[G0W0@ωB97X-D3(BJ)//ωB97X-D3(BJ)] gaseous Co(CO)2, name: dicarbonylcobalt (remark: not checked against measurements): binding energy of the occupied level numbered 7 from the HOMO, degenerate sets counted once = 14.6 eV, binding energy of the occupied level numbered 8 from the HOMO, degenerate sets counted once = 16.2 eV, binding energy of the occupied level numbered 9 from the HOMO, degenerate sets counted once = 16.2 eV, binding energy of the occupied level numbered 10 from the HOMO, degenerate sets counted once = 19.2 eV, binding energy of the occupied level numbered 11 from the HOMO, degenerate sets counted once = 35.3 eV
[G0W0@ωB97X-D3(BJ)//ωB97X-D3(BJ)] gaseous NiH2, name: nickel dihydride (remark: not checked against measurements; a ground state's spin is unsure): binding energy of the occupied level numbered 7 from the HOMO, degenerate sets counted once = 12.6 eV, binding energy of the occupied level numbered 8 from the HOMO, degenerate sets counted once = 13.2 eV, binding energy of the occupied level numbered 9 from the HOMO, degenerate sets counted once = 13.9 eV, binding energy of the occupied level numbered 10 from the HOMO, degenerate sets counted once = 14.6 eV
[G0W0@ωB97X-D3(BJ)//ωB97X-D3(BJ)] gaseous Se(OEt), name: ethoxoselenium (remark: not checked against measurements): binding energy of the occupied level numbered 7 from the HOMO, degenerate sets counted once = 12.4 eV, binding energy of the occupied level numbered 8 from the HOMO, degenerate sets counted once = 14.0 eV, binding energy of the occupied level numbered 9 from the HOMO, degenerate sets counted once = 14.8 eV, binding energy of the occupied level numbered 10 from the HOMO, degenerate sets counted once = 15.1 eV, binding energy of the occupied level numbered 11 from the HOMO, degenerate sets counted once = 16.1 eV, binding energy of the occupied level numbered 12 from the HOMO, degenerate sets counted once = 16.3 eV
[G0W0@ωB97X-D3(BJ)//ωB97X-D3(BJ)] gaseous Si(CH2Ph)Cl3, name: (benzyl)trichlorosilane: binding energy of the occupied level numbered 7 from the HOMO, degenerate sets counted once = 12.7 eV, binding energy of the occupied level numbered 8 from the HOMO, degenerate sets counted once = 12.8 eV, binding energy of the occupied level numbered 9 from the HOMO, degenerate sets counted once = 13.8 eV, binding energy of the occupied level numbered 10 from the HOMO, degenerate sets counted once = 14.2 eV, binding energy of the occupied level numbered 11 from the HOMO, degenerate sets counted once = 14.3 eV, binding energy of the occupied level numbered 12 from the HOMO, degenerate sets counted once = 14.7 eV
[G0W0@ωB97X-D3(BJ)//ωB97X-D3(BJ)] gaseous GeCl3(OMe), name: trichloro(methoxy)germane: binding energy of the occupied level numbered 7 from the HOMO, degenerate sets counted once = 14.4 eV, binding energy of the occupied level numbered 8 from the HOMO, degenerate sets counted once = 14.6 eV, binding energy of the occupied level numbered 9 from the HOMO, degenerate sets counted once = 15.9 eV, binding energy of the occupied level numbered 10 from the HOMO, degenerate sets counted once = 16.3 eV, binding energy of the occupied level numbered 11 from the HOMO, degenerate sets counted once = 18.6 eV
[G0W0@ωB97X-D3(BJ)//ωB97X-D3(BJ)] gaseous GeMe3F, name: fluorotrimethylgermane: binding energy of the occupied level numbered 7 from the HOMO, degenerate sets counted once = 17.2 eV
[G0W0@ωB97X-D3(BJ)//ωB97X-D3(BJ)] gaseous H3PO3, name: phosphonic acid: binding energy of the occupied level numbered 7 from the HOMO, degenerate sets counted once = 19.2 eV
[G0W0@ωB97X-D3(BJ)//ωB97X-D3(BJ)] gaseous Ga(MeCp)Me, name: methyl(methylcyclopentadienyl)gallium (remark: not checked against measurements): binding energy of the occupied level numbered 7 from the HOMO, degenerate sets counted once = 12.4 eV, binding energy of the occupied level numbered 8 from the HOMO, degenerate sets counted once = 12.7 eV, binding energy of the occupied level numbered 9 from the HOMO, degenerate sets counted once = 13.3 eV, binding energy of the occupied level numbered 10 from the HOMO, degenerate sets counted once = 13.8 eV, binding energy of the occupied level numbered 11 from the HOMO, degenerate sets counted once = 14.0 eV, binding energy of the occupied level numbered 12 from the HOMO, degenerate sets counted once = 14.6 eV
[G0W0@ωB97X-D3(BJ)//ωB97X-D3(BJ)] gaseous Te(iPr), name: isopropyltellurium (remark: not checked against measurements; a structure keeps a stray imaginary mode): binding energy of the occupied level numbered 7 from the HOMO, degenerate sets counted once = 12.7 eV, binding energy of the occupied level numbered 8 from the HOMO, degenerate sets counted once = 14.1 eV, binding energy of the occupied level numbered 9 from the HOMO, degenerate sets counted once = 14.5 eV, binding energy of the occupied level numbered 10 from the HOMO, degenerate sets counted once = 15.1 eV, binding energy of the occupied level numbered 11 from the HOMO, degenerate sets counted once = 15.9 eV, binding energy of the occupied level numbered 12 from the HOMO, degenerate sets counted once = 17.8 eV
[G0W0@ωB97X-D3(BJ)//ωB97X-D3(BJ)] gaseous MnCp(CO)(NH3), name: ammine(carbonyl)(cyclopentadienyl)manganese (remark: not checked against measurements; a ground state's spin is unsure): binding energy of the occupied level numbered 7 from the HOMO, degenerate sets counted once = 8.7 eV, binding energy of the occupied level numbered 8 from the HOMO, degenerate sets counted once = 9.2 eV, binding energy of the occupied level numbered 9 from the HOMO, degenerate sets counted once = 12.5 eV, binding energy of the occupied level numbered 10 from the HOMO, degenerate sets counted once = 12.7 eV, binding energy of the occupied level numbered 11 from the HOMO, degenerate sets counted once = 12.9 eV, binding energy of the occupied level numbered 12 from the HOMO, degenerate sets counted once = 13.5 eV
[G0W0@ωB97X-D3(BJ)//ωB97X-D3(BJ)] gaseous SO2Br, name: bromodioxosulfur (remark: not checked against measurements): binding energy of the occupied level numbered 7 from the HOMO, degenerate sets counted once = 13.7 eV, binding energy of the occupied level numbered 8 from the HOMO, degenerate sets counted once = 14.0 eV, binding energy of the occupied level numbered 9 from the HOMO, degenerate sets counted once = 16.7 eV, binding energy of the occupied level numbered 10 from the HOMO, degenerate sets counted once = 16.7 eV, binding energy of the occupied level numbered 11 from the HOMO, degenerate sets counted once = 17.1 eV, binding energy of the occupied level numbered 12 from the HOMO, degenerate sets counted once = 17.4 eV
[G0W0@ωB97X-D3(BJ)//ωB97X-D3(BJ)] gaseous GeEt4, name: tetraethylgermane: binding energy of the occupied level numbered 7 from the HOMO, degenerate sets counted once = 14.4 eV, binding energy of the occupied level numbered 8 from the HOMO, degenerate sets counted once = 14.6 eV, binding energy of the occupied level numbered 9 from the HOMO, degenerate sets counted once = 15.4 eV, binding energy of the occupied level numbered 10 from the HOMO, degenerate sets counted once = 16.1 eV, binding energy of the occupied level numbered 11 from the HOMO, degenerate sets counted once = 19.9 eV